DFT results

- NbNF [P4/mmm, no. 123]: DFT (r2SCAN) least plasma energy over polarisations 3.18 eV, ratio of the second-greatest to the greatest of the three principal plasma energies 1, share of sunlight that a flat surface absorbs 39 %, transmittance of daylight through a film 10 nm thick 84 %, plasmonic quality −ε1/ε2 at 633 nm 2.99, reflectance at 633 nm 56 %
- Ca2Th4P5 [P-3m1], wavelength: 555, thickness: 200: DFT (PBEsol) least plasma energy over polarisations 1.55 eV, ratio of the second-greatest to the greatest of the three principal plasma energies 1, width of the clear window above the lowest plasmon 0.00 eV, reflectance at 555 nm 28 %, plasmonic quality −ε1/ε2 at 555 nm 0.00, lightness L* 60